{"formula": "barium palladium oxide (Ba3PdO4)", "sg": "I4/mmm, #139", "xc": "GGA-PBEsol", "atomic volume [Å3/atom]": 17.9}
{"formula": "W3MoS5Te3", "sg": "Pm", "case": "neutral S vacancy (site 5 of 5), 24-atom cell, from the pure elements", "xc": "TM", "remark": "doubtful: it includes the strain energy of another functional's geometry", "defect formation energy [eV]": 3.88}
{"formula": "Y5AgZn2", "sg": "Fmmm", "xc": "r2SCAN+SOC", "density of electronic states g(E) within roughly 0.4 eV on either side of the Fermi level [states/eV per atom]": 1.040}
{"formula": "Ca4LaSe5", "sg": "I4/mmm", "case": "(001) surface, 14.8 Å film", "xc": "r²SCAN", "E_surf [J/m2]": 0.46}
{"formula": "In2Ga5P2As5", "sg": "Cm, #8", "case": "neutral V_In defect (next to 1 As and 3 P), 42-atom cell", "xc": "HLE17", "calculated largest energy gap near the Fermi level [eV]": 0.651, "calculated HOMO-LUMO gap [eV]": 0.000}
{"formula": "sphalerite zinc monoselenide", "case": "C_Se defect, 1 in 16", "xc": "r²SCAN", "length of lattice vector a [Å]": 5.596, "average nearest-neighbor distance at the 4-coordinate dopant site [Å]": 1.993, "change in average atomic volume [%]": -3.636}
{"formula": "barium uranium manganese sulfide (Ba2UMnS6)", "sg": "Fm-3m, #225", "xc": "GGA-PBEsol", "magnetization M [μB per atom]": 0.50}
{"formula": "SrPdPO5", "sg": "C2/c, #15", "case": "neutral Li_i defect, 32-atom cell, from the pure elements", "xc": "MACE-MPA-0 (machine-learned potential)", "defect formation energy [eV]": -2.71}
{"formula": "cadmium mercury zinc sulfide (CdHg3Zn4S8)", "sg": "P3m1, #156", "case": "neutral V_Hg defect (site 1 of 3), 48-atom cell", "xc": "BEEF-vdW", "remark": "doubtful", "total spin moment per cell [μ_B]": 0.189, "largest single-site spin moment (m_max) [μ_B]": 0.024}
{"formula": "Ba2Bi", "sg": "I4/mmm", "case": "(100) surface, 7.8 Å film", "xc": "LDA", "work function φ [eV]": 1.54}
{"formula": "La5P4As", "case": "(001)-oriented slab, about 11 Å thick ({110} on the underlying cubic axes), with Sc for the outermost La", "xc": "mTASK", "density of electronic states g(E) within roughly 0.2 eV on either side of the Fermi level [states/eV per atom]": 0.357}
{"formula": "Ir3Ni3GeSi5", "sg": "Pmm2, #25", "xc": "LDA", "remark": "doubtful: it includes the strain energy of another functional's geometry", "ΔHf [eV/atom]": -0.46}
{"formula": "intermetallic TaMo(110) surface", "sg": "I4/mmm, #139", "case": "4.8 Å film", "xc": "HSE", "remark": "doubtful: it includes the strain energy of another functional's geometry", "E_surf [J/m2]": 3.38}
{"formula": "magnesium cadmium zinc selenide (MgCdZnSe3)", "sg": "P3m1, #156", "case": "(11-20) surface plane, 10.4 Å film", "xc": "HSE", "conduction band minimum below the vacuum level [eV]": 3.67}
{"formula": "InAl6Sb7", "sg": "R3m", "case": "Ga substituting for In, 1 in 4", "xc": "PET-OMat-S (machine-learned potential)", "substitution energy E_sub [eV]": -0.21}
{"formula": "intermetallic Fe2PtPd", "sg": "P4/mmm, #123", "xc": "HISS", "calculated bandgap [eV]": 0.00}